Calculated properties

1. Ca4HfC9 (space group Im-3m, No. 229): a learned potential, on slabs that it relaxed and DFT didn't average surface energy of the equilibrium crystal shape from slabs relaxed with a machine-learned potential rather than DFT 1.59 J/m², Wulff area fraction of the main facet family from slabs relaxed with a machine-learning potential but not with DFT 61 %, equilibrium morphology flatness from MLFF-optimised slabs without DFT re-optimisation 1, Wulff shape elongation (MLIP-relaxed slabs, no DFT relaxation) 1, sphericity Ψ of the Wulff construction from slabs optimized with a machine-learned interatomic potential and not with DFT 0.98
2. LiScRuTe (space group F-43m, No. 216): r²SCAN shear modulus 58 GPa, elastic modulus (E) 149 GPa
3. InGa2Sb3 (space group Cc): r2SCAN+rVV10 compression modulus 52 GPa
4. Sc2CBi (space group R-3m, No. 166): r²SCAN V/N 18.9 Å³ per atom
5. Pd2AuAl (space group I4/mmm): r²SCAN magnetic moment 0.00 μ_B/atom
6. MnRu3 (space group P63/mmc, No. 194): r²SCAN magnetic moment 0.29 μ_B/atom
7. Zr6Ta5C10O2 (space group P-3m1, No. 164), (0001) surface plane, slab: large: r²SCAN fluorine adsorption energy calculated with the r²SCAN functional -0.19 eV
8. Zn11I2O18 (space group P-3, No. 147), (0001) surface plane: r²SCAN (remark: may be polar) surface formation energy 1.13 J/m²
9. Cr3Sn4Sb3O20 (space group Cmm2): r²SCAN compression modulus 216 GPa
10. CsSc2ZrTe2 (space group P4/mmm, No. 123): GGA-PBEsol max. atomic moment 0.48 μB, Js 0.00 T, absolute spin polarisation at the Fermi level 0.00 %, lowest energy among non-FM spin configurations, referenced to FM -13 meV per magnetic atom
11. Sr4PtBO3N (space group P4/nmm), (110) surface: r2SCAN+rVV10 work function φ 2.09 eV
12. ScZr2N2 (space group R-3m, No. 166), V_N[0]: r²SCAN vacancy-induced change in total magnetic moment -1.4 μB
13. delta-Pd2Al3, (10-10) surface plane: r²SCAN surface formation energy 1.57 J/m²
14. HfZrN2 (space group R-3m), no spin: r²SCAN density ρ 10.44 g/cm³, cohesion energy 7.33 eV per atom, DOS at the Fermi level 0.309 per eV per atom
15. Nb2OsB2 (space group P4/mnc, No. 128), (212) surface plane: r²SCAN surface formation energy 2.89 J/m²
16. cadmium metagermanate perovskite, (100) surface plane: r²SCAN surface formation energy 1.07 J/m²
17. Ra2Ba2O(O2)3 (space group P4/mmm, No. 123), (001) surface plane: HSE06, as a correction to r2SCAN (remark: from the mean of two faces 1.4 eV apart; the crystal distorts in a learned potential) HSE06 ionization potential of the most stable surface 3.33 eV, HSE06 electron affinity 0.46 eV
18. KBaTaNb4O9 (space group P4mm, No. 99): r²SCAN magnetic moment 0.00 μ_B/atom
19. chalcopyrite zinc silicon diarsenide, (110) surface plane: the study of adsorption in HSE06 (starting from r2SCAN's structures) HSE06 ΔE_ads(O) 0.34 eV, HSE06 ΔE_ads(S) -0.14 eV, difference in adsorption energies (O minus S) at the HSE06 level 0.48 eV
20. Ni4PdPtIr2O16 (space group Cmm2): r²SCAN magnetic moment 0.28 μ_B/atom
21. PdTe3 (space group P-3m1): r²SCAN E_f -0.21 eV per atom
22. Zr12Ge5C8 (space group P-62m, No. 189): r²SCAN compression modulus 161 GPa
23. BaBeH2F2 (space group Pnma, No. 62): r²SCAN V/N 13.3 Å³ per atom
24. Pd5HgP (space group P4/mmm): r²SCAN calculated energy band gap 0.00 eV